First-principles data

formula, symmetry, system, method, remark, result
lead selenide, -, "atomically thin sheet, untwisted bilayer, Pb facing a hollow of the other layer", rev-vdW-DF2, doubtful, ionization potential 6.1 eV
BN, -, "sheet, two layers, turned 180°, N over a hollow", HSE06, "doubtful: the step to a band edge, which was taken from another method's bands, may not hold here", ionization potential 6.6 eV
KNaLi2Te2, Pmma, 1 + 1 superlattice, PBEsol, -, formation energy -1.0 eV/atom
Hf2SO, #187, -, PBE, -, volume 15 Å³/atom
indium monotelluride, -, "atomically thin sheet, 180°-twisted bilayer, Te-on-Te stacking", PBE+D3, -, calculated band gap 1.2 eV
Ta2MoWCN, #10, "(2,2) superlattice", PET-MAD-S 1.6 (machine-learned potential), -, volume 13 Å³/atom
cobalt dioxide, -, atomically thin sheet, LDA, -, work function 7.9 eV
ZrSnSe4, #12, -, r2SCAN+D3(BJ), -, density of states within about 0.4 eV of the Fermi level 0.167 states/eV per atom